Q: What does r2SCAN+D3(BJ) give for GaAlInB2N5 (Cm, #8) (remark: doubtful: it includes the strain energy of another functional's geometry)?
A: The excess enthalpy over a mechanical mixture of Cm GaAl2B2N5 and Cm GaIn2B2N5 is 38.59 meV per atom.